[HSE06 hybrid DFT] MoWB (Cmcm, No. 63): calculated band gap = 0.0 eV
[PET-OMat-S (machine-learned potential)] Hf4Ta2Nb2Si3Ge (C2, No. 5): transverse speed of sound in a polycrystal = 2.580 km/s, elastic Debye temperature = 326.9 K
[GAM] BaNiSn2 (R-3m, No. 166) (remark: without LO-TO splitting): highest zone-center phonon frequency = 167 cm⁻¹
[PET-MAD-S 1.6 (machine-learned potential)] SrMgZn5 (I-4m2, No. 119): bulk modulus = 54 GPa
[r²SCAN+rVV10] BaHSCl (P63mc): calculated smallest direct gap = 3.837 eV
[LAK] WMo3 (Immm, No. 71): volume = 16 Å³ per atom
[r2SCAN meta-GGA] Sr4Bi2O (I4/mmm, No. 139): formation energy = -1.7 eV per atom
[DFT (PBEsol)] BaSrCa2O2Te2 (P3m1, No. 156), biaxially strained by +1.2% in the (0001) plane: static dielectric constant = 13
[PBEsol+D3] Pb2CdI6 (P-31m), at 3 GPa: volume = 34 Å³ per atom
[AM05] CdZn3W4Se16 (P2, No. 3) (remark: doubtful: it includes the strain energy of another functional's geometry): formation energy = -0.2 eV per atom
[MACE-MPA-0 (machine-learned potential)] TaZrCN (P63mc, No. 186): bulk modulus = 277 GPa
[PBEsol+SOC] Y3Pd2Al (P4/mmm, No. 123): density of states within about 0.2 eV of the Fermi level = 0.627 states/eV per atom
[HSE06 hybrid DFT] Ca3La3AlGa2Si3 (C2): volume = 26 Å³ per atom
[r2SCAN meta-GGA] Zn3WN4 (I-42m, No. 121), biaxially strained by -3% in the (100) plane: energy relative to the unstrained cell = 14.66 meV/atom, mean in-plane stress, positive in tension = -6.462 GPa
[r2SCAN meta-GGA] SiSnGe2O8 (Imm2, No. 44): volume = 10 Å³ per atom
[r2SCAN meta-GGA] K2Na2ZrS3Se (Cm): long-wavelength refractive index (mean over directions) = 1.693